Simulation summary

We ran HSE06 hybrid DFT on nickel(II) metavanadate [P1̄] (remark: the magnetic order is undecided) and found that its net spin moment is 0.00 μ_B/atom. We ran the study of doping limits (r²SCAN, against HSE06's band edges) on β-copper tetraiodomercurate and found that its E_CBM − E_pin for n-type doping is 0.87 eV and its lowest Fermi level attainable by p-type doping, referenced to the VBM is 0.28 eV.